Computed values

a-GaZnO (Ga:Zn = 2:1), Zn atom (bonded to 3 O; 3.86 Å from the defect) at interstitial H (charge -1; as a hydroxyl; nearest metals Ga at 2.5 Å, Ga at 2.7 Å, Ga at 3.1 Å, Ga at 3.3 Å and Ga at 3.3 Å); r2SCAN (remark: not checked against measurements; a learned potential made the glass; metals trap two of the electrons; includes a lasting rearrangement of the glass; without the cell's charged background, about 0.2 eV higher per unit of positive charge; with the core hole its sign may differ); Zn 1s binding energy shift without final-state effects, relative to the Zn average in the defect-free film 0.59 eV; defect-induced initial-state shift in the Zn 1s binding energy of the same atom 0.05 eV
a-InZnO (In:Zn = 1:5), Zn atom (bonded to 4 O; 3.21 Å from the defect) at an O vacancy holding two H (charge 0; as two H on metals; the missing O was bonded to 2 In and 2 Zn; nearest metals Zn at 2.1 Å, Zn at 2.1 Å, In at 2.2 Å, In at 2.8 Å and Zn at 3.2 Å); r2SCAN (remark: not checked against measurements; a learned potential made the glass; with the core hole its sign may differ); Zn 1s binding energy shift without final-state effects, relative to the Zn average in the defect-free film 0.23 eV; defect-induced initial-state shift in the Zn 1s binding energy of the same atom -0.26 eV
a-InZnO (In:Zn = 1:3), Zn atom (bonded to 4 O; to 5 O without the defect; 3.95 Å from the defect) at an O vacancy (charge +2; the missing O was bonded to 4 Zn; nearest metals Zn at 1.9 Å, Zn at 2.1 Å, Zn at 2.4 Å, Zn at 2.9 Å and Zn at 2.9 Å); r2SCAN (remark: not checked against measurements; a learned potential made the glass; without the cell's charged background, about 0.2 eV higher per unit of positive charge; with the core hole its sign may differ); Zn 1s binding energy shift without final-state effects, relative to the Zn average in the defect-free film 0.02 eV; defect-induced initial-state shift in the Zn 1s binding energy of the same atom 0.09 eV
amorphous In-Zn oxide (In:Zn = 1:2), Zn atom (bonded to 4 O; 2.52 Å from the defect) at interstitial H (charge -1; as a hydroxyl; nearest metals Zn at 2.3 Å, Zn at 2.5 Å, In at 2.6 Å, In at 2.6 Å and In at 2.8 Å); r2SCAN (remark: not checked against measurements; a learned potential made the glass; it may ionize in a larger cell; metals trap two of the electrons, and in HSE06 such forms are almost never as stable as charge +1; includes a lasting rearrangement of the glass; without the cell's charged background, about 0.2 eV higher per unit of positive charge; with the core hole its sign may differ); Zn 1s binding energy shift without final-state effects, relative to the Zn average in the defect-free film -0.05 eV; defect-induced initial-state shift in the Zn 1s binding energy of the same atom 0.30 eV
amorphous In-Ga-Zn oxide (In:Ga:Zn = 1:3:2), Zn atom (bonded to 3 O; to 4 O without the defect; 2.06 Å from the defect) at an O vacancy (charge 0; the missing O was bonded to 1 In, 2 Ga and 1 Zn; nearest metals In at 1.6 Å, Ga at 2.0 Å, Zn at 2.1 Å, Ga at 2.2 Å and Zn at 3.6 Å); r2SCAN (remark: not checked against measurements; a learned potential made the glass; with the core hole its sign may differ); Zn 1s binding energy shift without final-state effects, relative to the Zn average in the defect-free film 0.75 eV; defect-induced initial-state shift in the Zn 1s binding energy of the same atom 0.59 eV
amorphous In-Zn oxide (In:Zn = 1:1), Zn atom (bonded to 4 O; 2.45 Å from the defect) at interstitial H (charge +1; as a hydroxyl; nearest metals Zn at 2.5 Å, Zn at 2.5 Å, Zn at 2.5 Å, In at 2.7 Å and In at 2.8 Å); r2SCAN (remark: not checked against measurements; a learned potential made the glass; includes a lasting rearrangement of the glass; without the cell's charged background, about 0.2 eV higher per unit of positive charge; with the core hole its sign may differ); Zn 1s binding energy shift without final-state effects, relative to the Zn average in the defect-free film 0.40 eV; defect-induced initial-state shift in the Zn 1s binding energy of the same atom 0.15 eV
a-In–Ga–Zn–O with cation ratio In:Ga:Zn = 1:1:4, Zn atom (neighbours O at 1.91, 1.98, 2.07, 2.07 and 2.19 Å; nearest metal Zn at 2.83 Å), quenched structure 6, no defects; r2SCAN (remark: not checked against measurements; a learned potential made the glass); Zn 1s binding energy shift without final-state effects, relative to the Zn average in the defect-free film -0.57 eV
a-In–Ga–Zn–O with cation ratio In:Ga:Zn = 5:1:3, Zn atom (bonded to 3 O; to 4 O without the defect; 1.70 Å from the defect) at an O vacancy with one H 3.0 Å away (charge -1; as H on metal; the missing O was bonded to 1 Ga and 2 Zn; the metals nearest to the vacant site are Ga at 1.6 Å, Zn at 1.7 Å, Zn at 2.0 Å, Zn at 3.0 Å and Zn at 3.2 Å); r2SCAN (remark: not checked against measurements; a learned potential made the glass; it may ionize in a larger cell; metals trap two of the electrons, and in HSE06 such forms are almost never as stable as charge +1; without the cell's charged background, about 0.2 eV higher per unit of positive charge; with the core hole its sign may differ); Zn 1s binding energy shift without final-state effects, relative to the Zn average in the defect-free film 0.48 eV; defect-induced initial-state shift in the Zn 1s binding energy of the same atom 0.79 eV
a-In–Ga–Zn–O with cation ratio In:Ga:Zn = 10:1:1, Zn atom (bonded to 5 O; to 4 O without the defect; 2.46 Å from the defect) at interstitial H (charge -1; as a hydroxyl; nearest metals Zn at 2.5 Å, In at 2.6 Å, In at 2.8 Å, In at 2.9 Å and In at 3.3 Å); r2SCAN (remark: not checked against measurements; a learned potential made the glass; it may ionize in a larger cell; metals trap two of the electrons, and in HSE06 such forms are almost never as stable as charge +1; without the cell's charged background, about 0.2 eV higher per unit of positive charge; with the core hole its sign may differ); Zn 1s binding energy shift without final-state effects, relative to the Zn average in the defect-free film 0.01 eV; defect-induced initial-state shift in the Zn 1s binding energy of the same atom -0.05 eV
a-GaZnO (Ga:Zn = 1:2), Zn atom (bonded to 4 O and 1 H; to 4 O without the defect; 1.78 Å from the defect) at an O vacancy holding one H (charge +1; as H on metal; the missing O was bonded to 4 Zn; nearest metals Zn at 1.7 Å, Zn at 2.0 Å, Zn at 2.2 Å, Zn at 2.7 Å and Zn at 3.2 Å); r2SCAN (remark: not checked against measurements; a learned potential made the glass; without the cell's charged background, about 0.2 eV higher per unit of positive charge; with the core hole its sign may differ); Zn 1s binding energy shift without final-state effects, relative to the Zn average in the defect-free film 0.47 eV; defect-induced initial-state shift in the Zn 1s binding energy of the same atom 0.69 eV
a-GaZnO (Ga:Zn = 1:5), Zn atom (bonded to 4 O; 3.47 Å from the defect) at an O vacancy holding one H (charge +1; as H on metal; the missing O was bonded to 1 Ga and 2 Zn; nearest metals Ga at 1.7 Å, Zn at 1.9 Å, Zn at 2.1 Å, Ga at 3.2 Å and Zn at 3.2 Å); r2SCAN (remark: not checked against measurements; a learned potential made the glass; without the cell's charged background, about 0.2 eV higher per unit of positive charge; with the core hole its sign may differ); Zn 1s binding energy shift without final-state effects, relative to the Zn average in the defect-free film 0.09 eV; defect-induced initial-state shift in the Zn 1s binding energy of the same atom 0.00 eV
a-In–Ga–Zn–O with cation ratio In:Ga:Zn = 5:1:6, Zn atom (bonded to 4 O; 3.14 Å from the defect) at interstitial H (charge -1; as a hydroxyl; nearest metals Zn at 2.6 Å, In at 2.7 Å, Ga at 2.8 Å, In at 2.9 Å and In at 2.9 Å); r2SCAN (remark: not checked against measurements; a learned potential made the glass; it may ionize in a larger cell; metals trap two of the electrons, and in HSE06 such forms are almost never as stable as charge +1; without the cell's charged background, about 0.2 eV higher per unit of positive charge; with the core hole its sign may differ); Zn 1s binding energy shift without final-state effects, relative to the Zn average in the defect-free film 0.05 eV; defect-induced initial-state shift in the Zn 1s binding energy of the same atom 0.14 eV
a-In–Ga–Zn–O with cation ratio In:Ga:Zn = 1:2:1, Zn atom (bonded to 4 O; 3.47 Å from the defect) at interstitial H (charge -1; as a hydroxyl; nearest metals Ga at 2.5 Å, Ga at 2.5 Å, Ga at 2.8 Å, In at 2.8 Å and In at 3.0 Å); r2SCAN (remark: not checked against measurements; a learned potential made the glass; it may ionize in a larger cell; metals trap two of the electrons, and in HSE06 such forms are almost never as stable as charge +1; includes a lasting rearrangement of the glass; without the cell's charged background, about 0.2 eV higher per unit of positive charge; with the core hole its sign may differ); Zn 1s binding energy shift without final-state effects, relative to the Zn average in the defect-free film 0.36 eV; defect-induced initial-state shift in the Zn 1s binding energy of the same atom -0.03 eV
amorphous InGaZnO$_4$ quenched at 3 K/ps, Zn atom (bonded to 5 O; 2.92 Å from the defect) at an O vacancy with one H 2.1 Å away (charge -1; as H on metal; the missing O was bonded to 2 In, 1 Ga and 1 Zn; the metals nearest to the vacant site are In at 1.3 Å, In at 2.1 Å, Ga at 2.3 Å, Zn at 2.7 Å and Ga at 3.4 Å); r2SCAN (remark: not checked against measurements; a learned potential made the glass; metals trap two of the electrons, and in HSE06 such forms are almost never as stable as charge +1; without the cell's charged background, about 0.2 eV higher per unit of positive charge; with the core hole its sign may differ); Zn 1s binding energy shift without final-state effects, relative to the Zn average in the defect-free film 0.07 eV; defect-induced initial-state shift in the Zn 1s binding energy of the same atom 0.17 eV
a-In–Ga–Zn–O with cation ratio In:Ga:Zn = 3:2:1, Zn atom (bonded to 5 O; 3.73 Å from the defect) at interstitial H (charge -1; as H on metal; nearest metals Ga at 1.6 Å, Zn at 1.8 Å, Ga at 2.9 Å, Ga at 3.2 Å and In at 3.4 Å); r2SCAN (remark: not checked against measurements; a learned potential made the glass; usually not the lowest form at this charge; without the cell's charged background, about 0.2 eV higher per unit of positive charge; with the core hole its sign may differ); Zn 1s binding energy shift without final-state effects, relative to the Zn average in the defect-free film -0.19 eV; defect-induced initial-state shift in the Zn 1s binding energy of the same atom -0.05 eV
a-In–Ga–Zn–O with cation ratio In:Ga:Zn = 1:1:2, Zn atom (bonded to 4 O; to 5 O without the defect; 2.62 Å from the defect) at an O vacancy holding two H (charge +2; as one H on metal and a hydroxyl; the missing O was bonded to 2 In and 2 Zn; nearest metals Zn at 1.9 Å, In at 2.2 Å, In at 2.5 Å, Zn at 2.6 Å and Ga at 3.3 Å); r2SCAN (remark: not checked against measurements; a learned potential made the glass; without the cell's charged background, about 0.2 eV higher per unit of positive charge; with the core hole its sign may differ); Zn 1s binding energy shift without final-state effects, relative to the Zn average in the defect-free film 0.59 eV; defect-induced initial-state shift in the Zn 1s binding energy of the same atom 0.18 eV
a-In–Ga–Zn–O with cation ratio In:Ga:Zn = 1:3:6, Zn atom (bonded to 4 O and 1 H; to 4 O without the defect; 2.02 Å from the defect) at an O vacancy holding one H (charge -1; as H on metal; the missing O was bonded to 1 Ga and 3 Zn; nearest metals Ga at 1.8 Å, Zn at 2.0 Å, Zn at 2.0 Å, Zn at 2.6 Å and In at 3.3 Å); r2SCAN (remark: not checked against measurements; a learned potential made the glass; it may ionize in a larger cell; metals trap two of the electrons, and in HSE06 such forms are almost never as stable as charge +1; without the cell's charged background, about 0.2 eV higher per unit of positive charge; with the core hole its sign may differ); Zn 1s binding energy shift without final-state effects, relative to the Zn average in the defect-free film 0.23 eV; defect-induced initial-state shift in the Zn 1s binding energy of the same atom 0.00 eV
amorphous In-Ga-Zn oxide (In:Ga:Zn = 2:1:1), Zn atom (bonded to 4 O; 2.72 Å from the defect) at interstitial H (charge -1; as H on metal; nearest metals Ga at 1.6 Å, In at 2.6 Å, Ga at 2.7 Å, Zn at 2.7 Å and Ga at 2.8 Å); r2SCAN (remark: not checked against measurements; a learned potential made the glass; usually not the lowest form at this charge; without the cell's charged background, about 0.2 eV higher per unit of positive charge; with the core hole its sign may differ); Zn 1s binding energy shift without final-state effects, relative to the Zn average in the defect-free film 0.05 eV; defect-induced initial-state shift in the Zn 1s binding energy of the same atom -0.44 eV
a-InZnO (In:Zn = 5:1), Zn atom (neighbours O at 1.89, 1.98 and 2.02 Å; H at 1.69 Å; nearest metal In at 2.88 Å; 1.69 Å from the defect) at interstitial H (charge -1; as H on metal; nearest metals Zn at 1.7 Å, In at 2.0 Å, Zn at 2.5 Å, Zn at 3.2 Å and In at 3.3 Å); r2SCAN (remark: not checked against measurements; a learned potential made the glass; usually not the lowest form at this charge; without the cell's charged background, about 0.2 eV higher per unit of positive charge; with the core hole its sign may differ); Zn 1s binding energy shift without final-state effects, relative to the Zn average in the defect-free film 0.15 eV; defect-induced initial-state shift in the Zn 1s binding energy of the same atom 0.14 eV
amorphous In-Ga-Zn oxide (In:Ga:Zn = 1:4:1), Zn atom (bonded to 4 O; 3.22 Å from the defect) at an O vacancy holding two H (charge +2; as one H on metal and a hydroxyl; the missing O was bonded to 2 Ga and 1 Zn; nearest metals Ga at 1.9 Å, Ga at 2.2 Å, Zn at 2.6 Å, Ga at 3.0 Å and Ga at 3.6 Å); r2SCAN (remark: not checked against measurements; a learned potential made the glass; without the cell's charged background, about 0.2 eV higher per unit of positive charge; with the core hole its sign may differ); Zn 1s binding energy shift without final-state effects, relative to the Zn average in the defect-free film 0.22 eV; defect-induced initial-state shift in the Zn 1s binding energy of the same atom 0.23 eV
a-In–Ga–Zn–O with cation ratio In:Ga:Zn = 2:1:3, Zn atom (bonded to 4 O; to 5 O without the defect; 3.02 Å from the defect) at an O vacancy (charge +2; the missing O was bonded to 2 In and 2 Zn; nearest metals In at 2.3 Å, In at 2.6 Å, Zn at 2.7 Å, Zn at 3.0 Å and Zn at 3.1 Å); r2SCAN (remark: not checked against measurements; a learned potential made the glass; without the cell's charged background, about 0.2 eV higher per unit of positive charge; with the core hole its sign may differ); Zn 1s binding energy shift without final-state effects, relative to the Zn average in the defect-free film 0.39 eV; defect-induced initial-state shift in the Zn 1s binding energy of the same atom 0.37 eV
a-GaZnO (Ga:Zn = 1:1), Zn atom (bonded to 4 O; 2.38 Å from the defect) at an O vacancy (charge +2; the missing O was bonded to 2 Ga and 2 Zn; nearest metals Ga at 2.2 Å, Zn at 2.4 Å, Zn at 2.5 Å, Ga at 2.6 Å and Ga at 3.2 Å); r2SCAN (remark: not checked against measurements; a learned potential made the glass; without the cell's charged background, about 0.2 eV higher per unit of positive charge; with the core hole its sign may differ); Zn 1s binding energy shift without final-state effects, relative to the Zn average in the defect-free film 0.56 eV; defect-induced initial-state shift in the Zn 1s binding energy of the same atom 0.37 eV